Simulation summary

With DD-r²SCANH with spin-orbit coupling, we obtain for rhombohedral InAsTe3 (R3m) a theoretical E_gap of 0.8 eV.
With Boltzmann equation in r²SCAN+U, we obtain for triclinic FeVMoO7 (iron vanadium molybdenum oxide) (P-1) a relative contribution of phonon coherences to the lattice thermal conductivity at room temperature (BTE, r2SCAN+U) of 35.44 % and a mean relative phonon linewidth at room temperature (BTE, r2SCAN+U) of 5.48 %.
With PBEsol, we obtain for a (20-21) slab of trigonal BaIn2Ge2 (barium indium germanide) (P-3m1) an E_vac − E_F of 3.0 eV.
With PBEsol, we obtain for tetragonal Mn8Ge (manganese germanide) (I4/mmm) a K_0 of 184 GPa.
Calculations on cubic Si3As4 (P-43m) with r2SCAN yield a formation energy per atom of -0.1 eV per atom.
With the Bethe-Salpeter equation for an X-ray absorption spectrum (on r²SCAN's bands), we obtain for InSiS3 (R-3) a X-ray absorption cross section at the first maximum of the sulfur K edge from the Bethe–Salpeter equation of 0.26 Mb.
Calculations on HfZrO4 (P-1) with harmonic phonons in HSE06 (as a correction to r²SCAN's) yield a HSE06-calculated single-axis √⟨u²⟩ of Zr at T = 298 K of 0.053 Å and a mean vibration frequency ⟨ω⟩ of zirconium atoms at the HSE06 level of 240 cm⁻¹.
Calculations on tetragonal Ag2HgSnTe4 (silver mercury tin telluride) (I-42m) with r2SCAN yield a K_0 of 41 GPa.
Calculations on Pd5In3 (Pbam) with r2SCAN yield a magnetization M of 0.0 μB/atom.
With r²SCAN for the defects, against the other code's G0W0 band edges, we obtain for cubic spinel Ga2ZnO4 an n-type dopability limit E_C − E_F (E_C from one-shot GW) of -0.41 eV.
Calculations on Heusler Ni2MnSn (Fm-3m) with r²SCAN+DMFT at 600 K with a fixed double counting, paramagnetic, with an assumed rate for phonons (remark: sensitive to the assumed scattering) yield a paramagnetic-state thermoelectric power at 600 K from dynamical mean-field theory of 21 μV K⁻¹.
With r²SCANh, we obtain for orthorhombic ZnTiN2 (zinc titanium nitride) (Pna2_1) a theoretical E_gap of 3.4 eV.